Calculated properties

HSE06 hybrid DFT gives an N dangling bond (backed by two Si) with S in place of the N near the interface of SiO2 on Si3N4 (depth in a-Si3N4 = 4.4 Å, relative to interface 1) (remark: one site in one model; not checked against measurements) a passivation reaction energy (negative if exothermic) exchanging atoms with orthorhombic S8 and N2 molecules (Fermi level at mid-gap of amorphous Si3N4) of -0.65 eV.

TASK predicts that substitutional Ga on an Hf site near the amorphous HfO2/amorphous InGa3Zn2O8 interface (within a-HfO2, 1.9 Å beyond interface 1, first shell of 6 O) (remark: one site in one model; a metastable level in HSE06; involves a charge at which the stack's own anions bond to each other; not converged with the cell's size; the same calculation in HSE06 missed its lab check) has a (+1/0) charge transition level above the VBM of amorphous InGa3Zn2O8 of 0.92 eV.

DFT (PBEsol) predicts that the band of the bend of OH bonded to two Hf (mixed with the antisymmetric Hf-O stretch of OH bonded to two Hf; the 5th highest in wavenumber of 5 such; one mode per cell) at the reacting site before the step O-H* + HfCl4 → O-HfCl3* + HCl on hydroxyl-covered monoclinic HfO2(001) with 7.6 bridged OH groups per nm² (cell area 1.1 nm²) (remark: not checked against measurements; less sure, as it couples to atoms that were held) has an infrared intensity I⊥ (per cell, field perpendicular to the surface plane) of 0.6 km/mol.

r2SCAN meta-GGA predicts that the C-O interstitial pair in Mo (Im-3m) (supercell of 108 sites, d(C–O) = 2.64 Å, 2 host neighbors in common, CN(C–Mo) = 6, CN(O–Mo) = 4) (remark: not checked against measurements; the interaction reaches far, so further shells and periodic images may matter) has an Eb (positive if bound) of 0.393 eV.

r2SCAN on HSE06 geometries gives the Ge(Si)–Zr(Si) complex in alpha-quartz SiO2 (P3221) (charge -1, spin 1/2, about C1 symmetry, nucleus: Ge with 4 O at 1.80 to 1.95 Å, part of the defect and with the most spin) (remark: a lower, rearranged state exists; the isotropic part lacks core polarization) a ⁷³Ge Fermi contact hyperfine interaction of -771 MHz and a ⁷³Ge axial hyperfine parameter b (defined by A∥ = a + 2b) of -16.4 MHz.

r2SCAN meta-GGA predicts that interstitial Li in Hf (P63/mmc) has an atomic magnetic moment of lithium of 0 μ_B, an Ω_rel of 13.4 Å³ and a shortest Li-Hf interatomic distance of 2.28 Å.

r2SCAN ΔSCF on r2SCAN+rVV10 geometries predicts that a surface Ti atom (bonded to 5 N, and to F of the adsorbate; 0.1 Å below the adsorbate-free surface's top heavy atom) beside intact adsorbed CH3F on bare, unpassivated (100) TiN (at a coverage of 0.86/nm²) (remark: its lab check passed, but had no case like this) has a XPS chemical shift of Ti 2p3/2 from the substrate component of 0.14 eV, an initial-state Ti 2p3/2 chemical shift referenced to the substrate signal of 0.23 eV and a final-state relaxation term in BE(Ti 2p3/2) − BE(substrate Ti 2p3/2) of -0.09 eV.

r2SCAN-D4/SMD//B3LYP-D4 predicts that the aqueous cleavage of the Ge-Si bond of Ge(OH)2-Si on an edge of a ten-atom cage cut from silicon and capped with H, as on a (100) face, with Si elsewhere (a cluster model of SiGe) by F⁻ (3 extra explicit H2O, [etchant] = 1 M, associative pathway) (remark: this method missed its lab check; no saddle was found, so a constrained structure stands in for it) has a ΔG(isolated reactants → transition state 2) for cleavage of the Ge–Si bond at 25 °C of 94.4 kJ mol⁻¹.

r2SCAN+rVV10//rev-vdW-DF2 predicts that the reaction NH2* + O* → NH* + OH* on Rh(100) (remark: the same calculation in rev-vdW-DF2 missed its lab check; the barrier may be too low, as DFT didn't follow the whole path) has an Ea relative to separately adsorbed reactants of 0.61 eV.

RPBE on rescaled r2SCAN geometries predicts that a freestanding 2.97 nm thick membrane with (110) surface orientation, made of intermetallic AuAl2 (Fm-3m) (14-atomic-layer-thick film) (remark: this method missed its lab check on elements' work functions) has a workfunction ϕ of 4.42 eV.

HSE06 at r2SCAN's lattice predicts that La on Zr's site next to N on O's site in HfZrO4 (Pc) (polar orthorhombic phase, Hf and Zr in alternate (001) planes, charge +2, at a 3-fold site of O, C1 symmetry) has an average distance between the defect N atom and 2 neighboring O atoms of 1.443 Å.

a mean-field microkinetic model on r2SCAN+rVV10//rev-vdW-DF2 (worse than guessing on published processes) predicts that tungsten thermal ALD on W(110) with W((CH3)3CN)2(N(CH3)2)2 in the first half-cycle and NH3 in the second (doses: 10 Pa for 2 s then 100 Pa for 10 s, with 5 s purges) (remark: this model missed its lab check; the model has no sink for the precursor's carbon, so any that stays limits growth; no growth of W, with solid C favoured; that may be false, as this functional puts deposition too far uphill) has a net W GPC at 100 °C of 0.00 atoms/nm².

DFT (PBEsol) gives the band of the wag of GeH2 bonded to Ge (mixed with the rock of GeH2 bonded to Ge; the lower in wavenumber of 2 such; one mode per cell) at the reacting site after the step Ge2H6(g) → Ge2H5* + H* (at the two atoms of one dimer (bare Si and bare Ge)) on clean Si(001)-2×1 (2.4 nm² cell) (remark: not checked against measurements; the product may have lower forms) an infrared intensity I⊥ (per cell, field perpendicular to the surface plane) of 12 km/mol.

a mean-field microkinetic model on RPBE//rev-vdW-DF2 (worse than guessing on published processes) predicts that thermal ALD of CuAl on Al/Cu-terminated η2-CuAl(001) (axes b < c < a) from Cu(acac)2, then AlCl3, then H2 (doses: 10 Pa for 2 s then 100 Pa for 10 s then 100 Pa for 10 s, with 5 s purges, acac: acetylacetonate) (remark: this model missed its lab check; growth from the precursor alone may be false; the precursor already loosens a ligand as it lands; the model has no sink for the precursor's carbon, so any that stays limits growth; saturation is unsure, as dense layers rebuild the surface; no growth of CuAl, with solid Al2O3 favoured; that may be false, as this functional puts deposition too far uphill; not yet steady) has a net Al GPC at 200 °C of -0.017 atoms/nm² and a net Cu GPC at 200 °C of -0.017 atoms/nm².

HSE06 hybrid DFT predicts that the Tc(Zr) defect in monoclinic ZrO2 (P21/c) (charge -3, spin 1, about C1 symmetry, nucleus: O with 1 Tc at 2.07 Å and 3 Zr at 2.09 to 2.25 Å, 2.07 Å from the atom with the most spin) (remark: this charge is never the stable one; the ground state is unsure) has a principal component of A(¹⁷O) with the smallest absolute value of 0.11 MHz, a ¹⁷O HFC principal value Aii (second largest in magnitude) of -6.53 MHz, a ¹⁷O principal hyperfine coupling constant (largest in magnitude) of -8.22 MHz and a core-polarization contribution to the ¹⁷O isotropic hyperfine coupling constant of 2.88 MHz.

r2SCAN-D4/SMD//B3LYP-D4 predicts that the HF-mediated splitting of the Ge–O bond in the GeF3-OSi(OH)3 cluster model of germanium silicate in aqueous media (3 extra explicit H2O, [etchant] = 1 M, associative pathway) (remark: this method missed its lab check; the change with temperature is unreliable) has a log₁₀(k_TST/s⁻¹) per bond (80 °C, [etchant] = 1 M) of 6.2.

LAK on r2SCAN geometries predicts that an O atom (bonded to 1 In, 1 Ga and 2 Zn; to 2 In, 1 Ga and 2 Zn without the defect; 3.48 Å from the defect) at interstitial H (charge -1; as H on metal; nearest metals Zn at 1.9 Å, In at 1.9 Å, Zn at 2.1 Å, Zn at 2.2 Å and In at 3.4 Å) in amorphous In-Ga-Zn oxide (In:Ga:Zn = 2:1:3) (remark: such values missed their lab check; a learned potential made the glass; usually not the lowest form at this charge; includes a lasting rearrangement of the glass; the sign means little, as η is near 1) has a nuclear quadrupole coupling constant C_Q of ¹⁷O of -1.51 MHz.

BEEF-vdW on rev-vdW-DF2 geometries gives an ordered monolayer of the phosphonic acid C6H6F9O3P (R-PO(OH)2 → RPO3H* + H*, R = 1H,1H,2H,2H-perfluorohexyl, H* on a surface anion) on pristine (10-10) face of AlN (coverage 2.59 molecules nm⁻², 2 per surface cell) (remark: this kind of calculation missed its lab check; such changes were mostly too negative; protons moved, so the layer isn't quite the equation's product) a ΔWF upon coating (vacuum-level offset, band bending not included) of 2.34 eV.

r2SCAN+rVV10 gives the short-circuited TiN(111)/Pca2_1-ZrO2(001)/TiN(111) heterostructure with each electrode terminated by its Ti plane (8 cation planes thick, rock-salt TiN strained to fit the film, abrupt single-domain model, polarization counted from cubic fluorite, with 1/2 O removed and 1/2 N added for each outermost cation at its top interface, polarized away from the top interface) (remark: not checked against measurements; a band edge is near the Fermi level in r2SCAN+rVV10, so carriers may spill into the film) a ratio of the out-of-plane polarization in the middle of the film to that of the bulk of 83 %.

ωB97X-D3(BJ) predicts that the transition state of the gas-phase abstraction MoO2(acac)2 + OH → MoO2(CH3C(O)CHC(CH2)O)(acac) + H2O (doublet path; acac: acetylacetonate) has a distance between the C and H atoms of the bond being broken of 1.22 Å, a Mayer bond order for the C-H bond being cleaved of 0.67, a r_O–H (forming bond) of 1.32 Å and a Mayer bond order of the forming O-H bond of 0.36.

PBEsol ΔSCF on r2SCAN+rVV10 geometries predicts that a C atom (in C5H2F6O2; bonded to 3 F and C; one of 2 alike) of reacted hexafluoroacetylacetone (enol) (turned into C5H3F6O3 (with OH from the slab, on Ge)) on OH- and H-passivated Ge(100)-2×1 (one of each per dimer, OH lining one side of the row and H the other) (at a coverage of 0.78/nm²) (remark: its lab check passed, but had no case like this; other products may be lower) has an EB(C 1s) (adsorbate-free surface E_vac = 0, calibrated to one experimental line) of 296.49 eV.

HSE06 on r2SCAN geometries gives a Zn atom (bonded to 4 O; 2.40 Å from the defect) at interstitial H (charge -1; as a hydroxyl; nearest metals In at 2.3 Å, Zn at 2.4 Å, In at 2.5 Å, In at 2.7 Å and In at 2.9 Å) in amorphous In-Ga-Zn oxide (In:Ga:Zn = 10:1:1) (remark: such values missed their lab check; a learned potential made the glass; it may ionize in a larger cell; metals trap two of the electrons, and in HSE06 such forms are almost never as stable as charge +1; includes a lasting rearrangement of the glass) a C_Q(⁶⁷Zn) of 30.8 MHz.

HSE06 hybrid DFT gives polar orthorhombic (Pca21) Hf0.5Zr0.5O2 with Y on 9.38% of the cation sites and V on 9.38% of the cation sites (stress-free, one quasi-random Hf13Zr13Y3V3O64 cell, single domain, axis 1 the long one and 3 along the polarization as counted from fluorite) (remark: not checked against measurements; the polar phase is strongly distorted) an elastic modulus C11 of 210 GPa, an elastic modulus C22 of 336 GPa, an elastic modulus C33 of 354 GPa, an elastic modulus C23 of 123 GPa, an elastic modulus C13 of 61 GPa and an elastic modulus C12 of 82 GPa.

rev-vdW-DF2 predicts that O at a subsurface interstitial site of the Si/Ti-terminated Ti5Si3(0001) surface (5 O* per cell, areal density 10.4 nm⁻², weakest-binding one moved to its minimum-energy site 2.15–4.3 Å under the surface, other O* staying adsorbed) has a wavenumber ν̃ of the lowest of three localised oxygen vibrations in a static lattice of 380 cm-1, an intermediate frequency among the three frozen-host vibrational modes of the oxygen atom of 399 cm-1 and a highest of three vibrational eigenfrequencies with only the O atom free to move of 402 cm-1.